According to PBEsol, Ti5MnRh4 [P4/mmm, No. 123] has an elastic stiffness c33 of 297.5 GPa, an elastic stiffness c44 of 56.67 GPa, a polycrystalline Poisson's ratio ν (Hill average) of 0.358, a longitudinal sound velocity v_l (polycrystalline) of 5.941 km s⁻¹, a S-wave velocity of the polycrystalline material of 2.797 km s⁻¹ and a Debye temperature from elastic constants of 388.3 K.
According to HSE06+D3(BJ), ReW3Se7Te [P3m1, No. 156] has an elastic stiffness c33 of 90.96 GPa, an elastic stiffness c44 of 33.43 GPa and a polycrystalline Poisson's ratio ν (Hill average) of 0.188.
According to PBEsol, Ba2PdS [R-3m, No. 166] (in the Ba2PdSe lattice) has an elastic stiffness c33 of 52.91 GPa, an elastic stiffness c44 of 21.52 GPa, a polycrystalline Poisson's ratio ν (Hill average) of 0.254, a longitudinal sound velocity v_l (polycrystalline) of 3.311 km s⁻¹, a S-wave velocity of the polycrystalline material of 1.901 km s⁻¹ and a Debye temperature from elastic constants of 193.3 K.
According to r2SCAN, Nb3CrAl2C2 [P3m1, No. 156] has an elastic stiffness c33 of 304.7 GPa, an elastic stiffness c44 of 147.9 GPa, a polycrystalline Poisson's ratio ν (Hill average) of 0.233, a longitudinal sound velocity v_l (polycrystalline) of 7.478 km s⁻¹, a S-wave velocity of the polycrystalline material of 4.415 km s⁻¹ and a Debye temperature from elastic constants of 609.0 K.
At the PBEsol level, Pd9AgBi2 [P4/mmm, No. 123] shows an elastic stiffness c33 of 197.1 GPa, an elastic stiffness c44 of 68.08 GPa, a polycrystalline Poisson's ratio ν (Hill average) of 0.367, a longitudinal sound velocity v_l (polycrystalline) of 4.217 km s⁻¹, a S-wave velocity of the polycrystalline material of 1.931 km s⁻¹ and a Debye temperature from elastic constants of 256.1 K.
According to PBEsol, sodium aluminum tungstate [P-3m1, No. 164] has an elastic stiffness c33 of 51.07 GPa, an elastic stiffness c44 of 19.73 GPa, a median optical excitation energy of 7.921 eV, a polycrystalline Poisson's ratio ν (Hill average) of 0.287, a longitudinal sound velocity v_l (polycrystalline) of 4.138 km s⁻¹ and a S-wave velocity of the polycrystalline material of 2.261 km s⁻¹.
At the HSE06 level, Ti3Ru2Al [P4/mmm, No. 123] (in the Ti3Cu2Al lattice) shows an elastic stiffness c33 of 197.5 GPa, an elastic stiffness c44 of 75.91 GPa, a polycrystalline Poisson's ratio ν (Hill average) of 0.297, a longitudinal sound velocity v_l (polycrystalline) of 6.299 km s⁻¹, a S-wave velocity of the polycrystalline material of 3.385 km s⁻¹ and a Debye temperature from elastic constants of 457.8 K.
According to r2SCAN+D3(BJ), COSe [R3m, No. 160] (in the COS lattice) has an elastic stiffness c33 of 58.75 GPa, an elastic stiffness c44 of 4.11 GPa and a polycrystalline Poisson's ratio ν (Hill average) of 0.278.
According to PBEsol, Zr2Pd2Sn [P4/mbm] has an elastic stiffness c33 of 184.1 GPa, an elastic stiffness c44 of 61.19 GPa, a polycrystalline Poisson's ratio ν (Hill average) of 0.345, a longitudinal sound velocity v_l (polycrystalline) of 4.871 km s⁻¹, a S-wave velocity of the polycrystalline material of 2.370 km s⁻¹ and a Debye temperature from elastic constants of 297.9 K.
At the PBEsol level, Ta3TiV2Pt2 [I4mm, No. 107] shows an elastic stiffness c33 of 313.0 GPa, an elastic stiffness c44 of 72.25 GPa, a polycrystalline Poisson's ratio ν (Hill average) of 0.373, a longitudinal sound velocity v_l (polycrystalline) of 4.590 km s⁻¹, a S-wave velocity of the polycrystalline material of 2.066 km s⁻¹ and a Debye temperature from elastic constants of 277.8 K.
At the PBEsol level, Zr2InC MAX phase shows an elastic stiffness c33 of 233.5 GPa, an elastic stiffness c44 of 80.38 GPa, a polycrystalline Poisson's ratio ν (Hill average) of 0.217, a longitudinal sound velocity v_l (polycrystalline) of 5.893 km s⁻¹, a S-wave velocity of the polycrystalline material of 3.543 km s⁻¹ and a Debye temperature from elastic constants of 445.8 K.
According to N12, Sc2In3YN6 [P3m1, No. 156] has an elastic stiffness c33 of 345.7 GPa, an elastic stiffness c44 of 86.02 GPa, a polycrystalline Poisson's ratio ν (Hill average) of 0.265, a longitudinal sound velocity v_l (polycrystalline) of 6.864 km s⁻¹, a S-wave velocity of the polycrystalline material of 3.882 km s⁻¹ and a Debye temperature from elastic constants of 558.2 K.